Calculated properties

When interstitial oxygen in an m-HfO2(001) stack contacted on both sides by TiN(111) electrodes (N = 6.3×10¹³ cm⁻², 0.9 Å from the electrode's outermost plane at interface 1) is calculated with hybrid DFT (HSE06) (remark: one site in one model; far spins add noise; not checked against measurements), the E^f at EF of the metal electrode, vs. O2 molecules is -5.06 eV.